Computed values

With LDA, we obtain for ordered Mg$_{0.2}$Zn$_{0.8}$S (space group R3m, #160) a calculated min. direct gap of 2.384 eV.